Within PET-OMat-S (machine-learned potential), NiFeO2 (P4/mmm) is found to have a ΔH_mix relative to FeO (Fm-3m) and NiO (Fm-3m) of 30.00 meV per atom.